DFT results

Formula & Symmetry & System & Functional & Remark & Result \\
\hline
nickel (001) surface & Fm$\bar{3}$m, #225 & thickness t = 6.9 Å & DFT (PBE) & - & magnetic moment 0.68 μ_B/atom \\
InGa2AlSb4 & Pmm2 & Hg substituting for Al, under -1.6% of biaxial strain in the (001) plane ({001} on the underlying tetragonal axes), 1 in 4 & DFT (PBEsol) & - & theoretical energy gap between occupied and unoccupied states 0.000 eV \\
MgCdTe$_{2}$ & R3m, #160 & neutral missing Te atom (next to 3 Cd and 1 Mg), pure-element reservoirs, 28-atom supercell & PW91 & doubtful: it includes the strain energy of another functional's geometry & formation enthalpy 2.22 eV \\
GaAlInB5N8 & Pm & - & DFT (PBEsol) & - & density ρ 4.774 g cm⁻³; average distance from each atom to its closest neighbor 1.626 Å; unit-cell parameter a 4.767 Å; b 2.783 Å; c 9.902 Å; cell angle beta (conventional cell) 90.00 ° \\